When the substitution of H2O in [Co(H2O)6]²⁺ by Br⁻ to give [CoBr(H2O)5]⁺ in water is calculated with PBE0-D3(BJ)/SMD//B3LYP-D4 with 12 explicit outer waters (remark: the same calculation in ωB97M-V/SMD missed its lab check; the method's mean absolute error on like measurements is 2.2 log units), the decadic logarithm of the complexation constant at 25 °C is 1.3.
We ran B2GP-PLYP-D3(BJ)//ωB97X-D3(BJ) on the gas-phase dissociative electron attachment e⁻ + MeOCH2CH2OMe → CH3OCH2CH2O⁻ + CH3 (parent molecule: 1,2-dimethoxyethane) (remark: not checked against measurements) and found that its thermochemical onset at 0 K is 1.55 eV.